{"formula": "orthorhombic Al₃Ni", "sg": "Pnma, orthorhombic", "case": "interstitial Ni (Niᵢ)", "xc": "RPBE", "remark": "not checked against measurements", "E_f,eff (300 °C, stoichiometric composition) [eV]": 1.09}